DFT results

## BaWO4 (P21/c)
r2SCAN meta-GGA results
Fröhlich polaron constant α of conduction electrons: 7.29